First-principles data

DFT (PBEsol) gives cristobalite-like GeSe2(110) (#122) (thickness t = 14.3 Å) a surface energy of 0.5 J/m2.